DFT results

formula; case; method; remark; result
substitutional Si on Sc sites at the Al₃Sc(111)/TaN(0001) interface (WC-type TaN, N-terminated); solute coverage 1 atom per 0.87 nm², 1:4 coincidence cell, 0° rotation, TaN strained -1.6% and -1.6%; r2SCAN; "not checked against measurements; an idealized interface, with no sites tried inside the TaN"; min E_seg vs. substitutional solute in bulk Al₃Sc (E_seg < 0: segregation favored) -0.73 eV
Al substituting for Sc at the coincidence interface of Al3Sc(111) with N-terminated TiN(111); one antisite atom per 0.87 nm², matched at 1:4 surface cells, rotated by 0°, TiN strained by -3.4% and -3.4%; RPBE; "not checked against measurements; an idealized interface, with no sites tried inside the TiN"; min E_seg vs. substitutional solute in bulk Al₃Sc (E_seg < 0: segregation favored) -1.00 eV
S substituting for Sc at the coincidence interface of Al3Sc(111) with Ru(0001); one solute atom per 0.87 nm², matched at 3:13 surface cells, rotated by 16.1°, Ru strained by 2.7% and 2.7%; r2SCAN; "not checked against measurements; an idealized interface, with no sites tried inside the Ru"; min E_seg vs. substitutional solute in bulk Al₃Sc (E_seg < 0: segregation favored) -1.33 eV
nickel atom in place of scandium at the Σ5 [001](210) symmetric tilt grain boundary in L12 Al₃Sc; solute coverage of one atom per 1.12 nm²; RPBE; "not checked against measurements; the solute relaxes over 1 Å off that site"; min E_seg vs. substitutional solute in bulk Al₃Sc (E_seg < 0: segregation favored) -1.01 eV
Si substituting for Al at the coincidence interface of Al3Sc(111) with O-terminated α-quartz SiO2(0001); substituting for Al 3.0 Å from the interface plane, one solute atom per 0.87 nm², matched at 3:4 surface cells, rotated by 30°, SiO2 strained by 1.7% and 1.7%; r2SCAN; "not checked against measurements; an idealized interface, with no sites tried inside the SiO2; the partner has distorted; a lower structure may exist"; solute segregation energy, referenced to a substitutional site in bulk Al₃Sc (negative values favour segregation) -0.42 eV
Cl substituting for Al at the coincidence interface of Al3Sc(111) with Si-terminated 3C-SiC(111); solute on the most compressed Al site, one per 1.16 nm², 4:13 cell match, 13.9° rotation, SiC strain 4.1% and 4.1%; r2SCAN; "not checked against measurements; an idealized interface, with no sites tried inside the SiC"; solute segregation energy, referenced to a substitutional site in bulk Al₃Sc (negative values favour segregation) -0.70 eV
S substituting for Al at the coincidence interface of Al3Sc(111) with two sheets of graphene; one solute atom per 0.87 nm², matched at 3:16 surface cells, rotated by 30°, graphene strained by 1.8% and 1.8%; RPBE+D4; "not checked against measurements; an idealized interface, with no sites tried inside the graphene"; min E_seg vs. substitutional solute in bulk Al₃Sc (E_seg < 0: segregation favored) -1.66 eV